DFT results

At the GGA-PBEsol level, Ni2CoSi6 (Immm) shows a lattice constant a of 3.784 Å, a lattice constant b of 5.332 Å, a lattice constant c of 11.35 Å, a density of 5.002 g/cm³ and a mean distance to the nearest neighbour of 2.302 Å.
According to GGA-PBE, Nb4Ta4As3P5 (Pm) has a lattice constant a of 6.787 Å, a lattice constant b of 3.387 Å, a lattice constant c of 11.54 Å, a density of 9.235 g/cm³, a mean distance to the nearest neighbour of 2.550 Å and a β of the conventional cell of 90.04 °.